Simulation summary

monoclinic TaNbV3 [#8], pressure: 3 GPa / DFT-HSE06 / D(E) averaged from about 0.2 eV below to about 0.2 eV above EF: 0.920 states/eV per atom
tetragonal PdCuAl2 [#123] / PET-OMAD-S (machine-learned potential) / mean atomic volume: 13.5 Å³/atom
tetragonal La3LuAu4O4 [#107] / DFT-HSE06 / stiffness matrix element C11: 148.0 GPa / stiffness matrix element C12: 40.21 GPa / stiffness matrix element C13: 57.05 GPa / stiffness matrix element C33: 112.6 GPa / stiffness matrix element C44: -3.00 GPa
RuCu2Al [F-43m] / DFT-r2SCAN (remark: without LO-TO splitting) / highest phonon wavenumber at q = 0 (without LO–TO splitting): 315 cm⁻¹
cubic LaAu4Sb [#216] / DFT-r2SCAN / ΔEf: -0.49 eV/atom
Cu2CdVS2Se2 [Fmm2] / DFT-HSE06 / mean atomic volume: 21.5 Å³/atom
monoclinic Ca2HfVSb4 [#10], lattice parameters set to Ca2HfZrSb4 values / MACE-MPA-0 (machine-learned potential) / minimum optical phonon frequency ω_min at the Γ point (imaginary modes negative): -25.80 cm⁻¹
tetragonal GaAl4N2P3 [#119], (001) in-plane biaxial strain of +1.6% / PET-OMat-S (machine-learned potential) / mean atomic volume: 16.2 Å³/atom
Ti2RuRh [Fm-3m] / PET-OMAD-S (machine-learned potential) / compression modulus: 199 GPa
cubic ZrRu2Si [#225], pressure: 1.5 GPa / AM05 / calculated smallest valence-to-conduction band gap at the same k-point: 0.366 eV
Zn4SSe2Te [R3m] / r2SCAN+SOC (remark: doubtful: it includes the strain energy of another functional's geometry) / ΔEf: -0.47 eV/atom
orthorhombic ZnPt2In [#25] / HSEsol / calculated bandgap energy: 0.00 eV
orthorhombic Pb3CdSn2Se6 [#38] / DFT-r2SCAN / minimum optical phonon frequency ω_min at the Γ point (imaginary modes negative): -70.18 cm⁻¹
tetragonal Ni5GeSn [#123] / DFT-HSE06 / ΔEf: -0.17 eV/atom
Ir4Bi3SbP4 [P1] / PET-OMat-S (machine-learned potential) / G_Hill: 75.53 GPa / Hill-averaged Young's modulus: 190.6 GPa / highest zone-center phonon frequency of the computed cell: 456.4 cm⁻¹ / ΔH_mix relative to IrSbP (P21/c) and IrBiP (P21/c): 7.202 meV per atom / Poisson's ratio (Hill): 0.262 / polycrystalline longitudinal sound velocity: 4.535 km s⁻¹
rhombohedral Sc2PdAl3 [#166] / DFT-HSE06 / minimum optical phonon frequency ω_min at the Γ point (imaginary modes negative): 124.9 cm⁻¹
tetragonal Hf2SnGeO8 [#119] / DFT (LDA) / electron band mass: 0.42 m0
hexagonal V2N / DFT-r2SCAN / mean atomic volume: 10.3 Å³/atom
stannite Cu2CdGeTe4, +0.8% strain applied along the [001] axis / evGW@r2SCAN / calculated bandgap energy: 0.33 eV
monoclinic HfPbGe2O8 [#12], lattice parameters set to HfSnGe2O8 values / DFT-HSE06 / calculated smallest valence-to-conduction band gap at the same k-point: 3.118 eV
Ba3SrC8 [C2] / PET-OMAD-S+D3(BJ) (machine-learned potential) / mean atomic volume: 20.9 Å³/atom
RhPdCuAl [F-43m], at 3 GPa / SOGGA (remark: without LO-TO splitting) / highest phonon wavenumber at q = 0 (without LO–TO splitting): 309 cm⁻¹
tetragonal Ti2Pt [#139] / HSE03 / calculated bandgap energy: 0.00 eV
rhombohedral NaIrSe2 [#160], lattice parameters set to NaIrS2 values / GW (G0W0@r2SCAN) / calculated bandgap energy: 1.43 eV